Simulation summary

LaGdO2I2 in #99 by r2SCAN+rVV10 shifted to the HSE06 gap => lowest photon energy with direct absorption coefficient α_dir ≥ 1 μm⁻¹ 4.60 eV, calculated excess of the optical onset over the energy gap 0.09 eV, lowest photon energy with direct absorption coefficient α_dir ≥ 10 μm⁻¹ 5.01 eV, direct absorption coefficient at 589 nm 0.00 per μm, ideal solar cell efficiency η (thickness L = 0.5 μm, direct absorption) 0.0 %